Simulation summary

formula	space group	case	theory	shear modulus [GPa]	Young's modulus [GPa]
V3GaN	Cmcm	nonmagnetic calculation	r2SCAN	87.6	230
Zr10Al3Sb3	P-62m	-	r2SCAN+rVV10	65	164
SrPbO3	Pnma	-	r2SCAN+rVV10	36	97
Gd3Co2Ge7	Cmmm	-	r2SCAN	53	136
HfTi4N6	Cmcm	-	LDA	178	442
Zr3SiO8	I-42m	-	r2SCAN+rVV10	46	129
monoclinic CoAs2	-	-	r2SCAN	104	252
Rh3SnB	P4/mbm	-	r2SCAN	74	199
La7Rh3	P63mc	-	r2SCAN	13	35
Y3Zr2Sb3	P63/mcm	-	r2SCAN+rVV10	53	132
ordered Pd2Ge0.5Si0.5	Pnma	-	r2SCAN	50	136
Ga2Al3O8	C2/m	-	PBEsol	79	207
Y6InSi2	Immm	-	r2SCAN	39	97
SrPbLa8Si6O26	P3	-	r2SCAN	54	142
β-InGaO3	-	-	r2SCAN	61	163
Zr4GeTe5	C2/m	-	r2SCAN+rVV10	24	60